We ran r2SCAN+rVV10 on monoclinic Zr2YO5Cl (space group P21/c, no. 14) and found that its volumetric mass density is 5.28 g/cm^3, its ΔE vs. competing phases is 26 meV per atom and its crystal binding energy relative to isolated atoms is 7.22 eV per atom.
We ran r2SCAN on CrB-type AlZr and found that its volumetric mass density is 5.00 g/cm^3, its ΔE vs. competing phases is 22 meV per atom, its crystal binding energy relative to isolated atoms is 5.16 eV per atom and its density of states at the Fermi level is 0.58 per eV per atom. As measured, it has a density of 5.022 g/cm³ (X-ray density).
When rhombohedral Ti5CN3 (space group R3m, no. 160) is calculated with r2SCAN, the volumetric mass density is 5.08 g/cm^3, the ΔE vs. competing phases is 76 meV per atom, the crystal binding energy relative to isolated atoms is 6.59 eV per atom and the density of states at the Fermi level is 0.33 per eV per atom.
When hexagonal Zr4Sc2CsN7 (space group P-6m2, no. 187) is calculated with r2SCAN+rVV10, the volumetric mass density is 6.11 g/cm^3, the crystal binding energy relative to isolated atoms is 6.58 eV per atom and the density of states at the Fermi level is 0.179 per eV per atom.
We ran r2SCAN on Ti6GaC (space group R-3) and found that its volumetric mass density is 4.93 g/cm^3, its ΔE vs. competing phases is 94 meV per atom, its crystal binding energy relative to isolated atoms is 5.20 eV per atom and its density of states at the Fermi level is 0.65 per eV per atom.
We ran r2SCAN on CsSiC3 (space group P-3m1) and found that its volumetric mass density is 3.44 g/cm^3, its ΔE vs. competing phases is 120 meV per atom, its crystal binding energy relative to isolated atoms is 5.67 eV per atom and its density of states at the Fermi level is 0.27 per eV per atom.
We ran r2SCAN+rVV10 on tetragonal CuLaAs2 (space group P4/nmm, no. 129) and found that its volumetric mass density is 7.09 g/cm^3, its ΔE vs. competing phases is -16 meV per atom, its crystal binding energy relative to isolated atoms is 4.63 eV per atom and its density of states at the Fermi level is 0.22 per eV per atom.
When tetragonal Al3Zn2Pt3LiK (space group P4/nmm, no. 129) is calculated with r2SCAN+rVV10, the volumetric mass density is 7.84 g/cm^3, the ΔE vs. competing phases is 101 meV per atom, the crystal binding energy relative to isolated atoms is 4.20 eV per atom and the density of states at the Fermi level is 0.34 per eV per atom.
When triclinic Ca2Se3O8 (space group P-1, no. 2) is calculated with r2SCAN, the volumetric mass density is 3.78 g/cm^3, the ΔE vs. competing phases is -9 meV per atom and the crystal binding energy relative to isolated atoms is 4.41 eV per atom.
When tetragonal SnNb3 (space group P4/mmm, no. 123) is calculated with r2SCAN, the volumetric mass density is 8.78 g/cm^3, the ΔE vs. competing phases is 150 meV per atom, the crystal binding energy relative to isolated atoms is 5.72 eV per atom and the density of states at the Fermi level is 0.81 per eV per atom. Experiment gives SnNb3 (Pm-3n) a density of 8.92 g/cm³.
When orthorhombic GaBe2Ge2N5 (space group C2221, no. 20) is calculated with r2SCAN, the volumetric mass density is 5.23 g/cm^3, the ΔE vs. competing phases is 24 meV per atom and the crystal binding energy relative to isolated atoms is 4.93 eV per atom.
When Rb5Ca2Y2TaO10 (space group C2/m) is calculated with r2SCAN, the volumetric mass density is 5.18 g/cm^3, the ΔE vs. competing phases is 33 meV per atom and the crystal binding energy relative to isolated atoms is 5.37 eV per atom.
We ran r2SCAN on tetragonal Hf3H2Te2 (space group I41/acd, no. 142) and found that its volumetric mass density is 10.10 g/cm^3, its crystal binding energy relative to isolated atoms is 4.67 eV per atom and its density of states at the Fermi level is 0.363 per eV per atom.
We ran BEEF-vdW on orthorhombic Pd2NiY7 (space group Cmc21, no. 36) and found that its volumetric mass density is 5.54 g/cm^3, its ΔE vs. competing phases is 13 meV per atom and its density of states at the Fermi level is 1.47 per eV per atom.
We ran r2SCAN on monoclinic HfGe3O8 (space group P2/c, no. 13) and found that its volumetric mass density is 6.98 g/cm^3, its ΔE vs. competing phases is 92 meV per atom and its crystal binding energy relative to isolated atoms is 5.60 eV per atom.
We ran r2SCAN on cubic InScCs2F6 (space group Fm-3m, no. 225) and found that its volumetric mass density is 4.43 g/cm^3, its ΔE vs. competing phases is 49 meV per atom and its crystal binding energy relative to isolated atoms is 4.60 eV per atom.
We ran r2SCAN+rVV10 on tetragonal RaO2 (space group I4/mmm, no. 139) and found that its volumetric mass density is 8.04 g/cm^3, its ΔE vs. competing phases is -224 meV per atom and its crystal binding energy relative to isolated atoms is 4.50 eV per atom.
When monoclinic Ag3Mg2La3LiAs6 (space group Cm, no. 8) is calculated with r2SCAN, the volumetric mass density is 5.85 g/cm^3, the ΔE vs. competing phases is 41 meV per atom, the crystal binding energy relative to isolated atoms is 3.82 eV per atom and the density of states at the Fermi level is 0.37 per eV per atom.
When tetragonal Ga5Pt3 (space group I4/m, no. 87) is calculated with r2SCAN, the volumetric mass density is 11.63 g/cm^3, the ΔE vs. competing phases is 48 meV per atom, the crystal binding energy relative to isolated atoms is 4.51 eV per atom and the density of states at the Fermi level is 0.34 per eV per atom.
When Sr2P (space group R-3m) is calculated with r2SCAN, the volumetric mass density is 2.75 g/cm^3, the ΔE vs. competing phases is 44 meV per atom, the crystal binding energy relative to isolated atoms is 3.35 eV per atom and the density of states at the Fermi level is 0.32 per eV per atom.
We ran HSE06 on cubic V2Ho2O7 (space group Fd-3m, no. 227) and found that its volumetric mass density is 7.36 g/cm^3 and its ΔE vs. competing phases is 49 meV per atom.
We ran vdW-DF3-opt2 on orthorhombic TiZr3Ba8Se2S14 (space group Cmmm, no. 65) and found that its volumetric mass density is 4.44 g/cm^3 and its ΔE vs. competing phases is 6 meV per atom.
We ran r2SCAN+rVV10 on orthorhombic Sn3Ca2Ba2O10 (space group Cmce, no. 64) and found that its volumetric mass density is 6.16 g/cm^3, its ΔE vs. competing phases is 46 meV per atom and its crystal binding energy relative to isolated atoms is 5.42 eV per atom.
We ran r2SCAN on CrTa12O33 (space group C2) and found that its volumetric mass density is 7.24 g/cm^3, its ΔE vs. competing phases is -15 meV per atom and its crystal binding energy relative to isolated atoms is 7.18 eV per atom.
When ZnSc2Se4 (space group P63mc) is calculated with r2SCAN, the volumetric mass density is 4.70 g/cm^3, the ΔE vs. competing phases is 24 meV per atom and the crystal binding energy relative to isolated atoms is 4.43 eV per atom.
When trigonal Al6Mg10B (space group P-3m1, no. 164) is calculated with r2SCAN, the volumetric mass density is 2.14 g/cm^3, the ΔE vs. competing phases is 141 meV per atom, the crystal binding energy relative to isolated atoms is 2.53 eV per atom and the density of states at the Fermi level is 0.40 per eV per atom.
When hexagonal TaScC2 (space group P63/mmc, no. 194) is calculated with r2SCAN, the volumetric mass density is 8.88 g/cm^3, the ΔE vs. competing phases is 149 meV per atom, the crystal binding energy relative to isolated atoms is 7.48 eV per atom and the density of states at the Fermi level is 0.15 per eV per atom.
We ran PBEsol on orthorhombic ordered Ta0.5Nb0.5B (space group Amm2, no. 38) and found that its volumetric mass density is 10.99 g/cm^3, its ΔE vs. competing phases is -2 meV per atom and its density of states at the Fermi level is 0.23 per eV per atom.
We ran r2SCAN+rVV10 on tetragonal ZnS (space group P42/mnm, no. 136) and found that its volumetric mass density is 3.98 g/cm^3, its ΔE vs. competing phases is 59 meV per atom and its crystal binding energy relative to isolated atoms is 3.29 eV per atom. As measured, ZnS (hexagonal, P63mc) has a density of 4.09 g/cm³. As measured, ZnS (phase not stated) has a cohesive energy of 602 kJ/mol, or 3.12 eV per atom (heats of formation).
We ran PBEsol on hexagonal Zr5As3O (space group P63/mcm, no. 193) and found that its volumetric mass density is 7.74 g/cm^3, its ΔE vs. competing phases is 31 meV per atom and its density of states at the Fermi level is 0.40 per eV per atom.
We ran r2SCAN on orthorhombic CoY2Se (space group Cmcm, no. 63) and found that its volumetric mass density is 5.75 g/cm^3, its ΔE vs. competing phases is 27 meV per atom, its crystal binding energy relative to isolated atoms is 4.94 eV per atom and its density of states at the Fermi level is 0.40 per eV per atom.
We ran LDA on CaHfO3 (space group R-3) and found that its volumetric mass density is 6.86 g/cm^3 and its ΔE vs. competing phases is 34 meV per atom.